amorphous InGaZnO4 of low density (4.75 g/cm³), Zn atom (bonded to 4 O; 3.73 Å from the defect) at an O vacancy (charge 0; the missing O was bonded to 2 Ga and 1 Zn; nearest metals Ga at 2.1 Å, Ga at 2.4 Å, Zn at 2.6 Å, In at 3.6 Å and In at 3.6 Å) by DFT (r2SCAN) (remark: such values missed their lab check; a learned potential made the glass) → ⁶⁷Zn C_Q -29.3 MHz, EFG asymmetry parameter η 0.65
amorphous oxide with a metal composition of In:Ga:Zn = 1:1:2, Zn atom (bonded to 3 O; to 4 O without the defect; 3.48 Å from the defect) at an O vacancy holding two H (charge 0; as two H on metals; the missing O was bonded to 3 In and 1 Zn; nearest metals In at 2.1 Å, Zn at 2.3 Å, In at 2.5 Å, In at 2.6 Å and Zn at 3.4 Å) by DFT (r2SCAN) (remark: such values missed their lab check; a learned potential made the glass; includes a lasting rearrangement of the glass) → ⁶⁷Zn C_Q 62.0 MHz, EFG asymmetry parameter η 0.06
amorphous In-Zn mixed oxide with a molar In-to-Zn ratio of 1:1, Zn atom (neighbours O at 1.92, 1.94, 2.06 and 2.24 Å; nearest metal Zn at 3.12 Å; 1.92 Å from the defect) at an O vacancy (charge +2; the missing O was bonded to 1 In and 3 Zn; nearest metals Zn at 1.9 Å, In at 2.1 Å, Zn at 2.2 Å, Zn at 3.1 Å and Zn at 3.2 Å) by HSE06 on r2SCAN geometries (remark: such values missed their lab check; a learned potential made the glass) → ⁶⁷Zn C_Q 51.1 MHz, EFG asymmetry parameter η 0.52
amorphous oxide with a metal composition of In:Ga:Zn = 2:1:3, Zn atom (bonded to 4 O at 1.92 to 2.14 Å), pristine, quenched model 1 by DFT (r2SCAN) (remark: such values missed their lab check; a learned potential made the glass) → ⁶⁷Zn C_Q 24.0 MHz, EFG asymmetry parameter η 0.77
amorphous Ga-Zn mixed oxide with a molar Ga-to-Zn ratio of 2:1, Zn atom (bonded to 4 O; 3.39 Å from the defect) at an O vacancy holding two H (charge +2; as one H on metal and a hydroxyl; the missing O was bonded to 3 Ga; nearest metals Ga at 1.6 Å, Ga at 2.0 Å, Ga at 2.7 Å, Ga at 3.4 Å and Ga at 3.4 Å) by DFT (r2SCAN) (remark: such values missed their lab check; a learned potential made the glass; includes a lasting rearrangement of the glass) → ⁶⁷Zn C_Q -15.8 MHz, EFG asymmetry parameter η 0.23
amorphous In-Zn mixed oxide with a molar In-to-Zn ratio of 2:1, Zn atom (bonded to 3 O; to 4 O without the defect; 2.39 Å from the defect) at an O vacancy holding one H (charge -1; as H on metal; the missing O was bonded to 3 In; nearest metals In at 1.5 Å, In at 2.1 Å, In at 2.4 Å, Zn at 2.4 Å and In at 3.6 Å) by DFT (r2SCAN) (remark: such values missed their lab check; a learned potential made the glass; it may ionize in a larger cell; metals trap two of the electrons, and in HSE06 such forms are almost never as stable as charge +1; includes a lasting rearrangement of the glass) → ⁶⁷Zn C_Q 46.1 MHz, EFG asymmetry parameter η 0.45
amorphous oxide with a metal composition of In:Ga:Zn = 2:1:2, Zn atom (bonded to 3 O; 2.88 Å from the defect) at an O vacancy (charge 0; the missing O was bonded to 1 In, 1 Ga and 1 Zn; nearest metals Zn at 1.7 Å, In at 1.8 Å, Ga at 2.4 Å, Zn at 2.9 Å and In at 3.2 Å) by HSE06 on r2SCAN geometries (remark: such values missed their lab check; a learned potential made the glass) → ⁶⁷Zn C_Q 49.6 MHz
amorphous In-Zn mixed oxide with a molar In-to-Zn ratio of 1:2, Zn atom (bonded to 3 O; 2.83 Å from the defect) at interstitial H (charge -1; as H on metal; nearest metals Zn at 1.6 Å, In at 1.9 Å, Zn at 2.7 Å, Zn at 2.8 Å and Zn at 2.8 Å) by HSE06 on r2SCAN geometries (remark: such values missed their lab check; a learned potential made the glass; the structure isn't a minimum in HSE06; usually not the lowest form at this charge) → ⁶⁷Zn C_Q 47.7 MHz